| compound | symmetry | system | functional | calculated energy band gap [eV] |
|---|---|---|---|---|
| InGaAlP3 | Imm2 | - | GW (G₀W₀@PBE) | 2.11 |
| ordered WS$_{1.75}$Se$_{0.25}$ | Pm | uniaxial [010] strain of +1% | r2SCAN | 0.96 |